hybrid DFT (HSE06) gives a Ru interstitial defect (Ru(i)) in In4AsP3 [P-43m, no. 215] (ordered alloy) (remark: a lower state may be missing; a charge may not be stable; this method missed its lab check) a q_max (stable charge states) of 2 e.